Calculated properties

H/Ge(100)-(2×1) (1 ML, one H per dimer atom), Mg atom (in C5H5Mg; bonded to 5 C, and to Ge of the surface) of the adsorbed product of the step Ge-H* + MgCp2 → Ge-Mg(C5H5)* + CpH, coverage = 0.78/nm2
functional: HSE06 ΔSCF on r2SCAN+rVV10 geometries
remark: its lab check passed, but had no case like this; its calibration, in a metal, may not carry over; the product may have lower forms
core-level Mg 2p3/2 binding energy (from the vacuum level of the adsorbate-free surface, calibrated to one measured line): 55.38 eV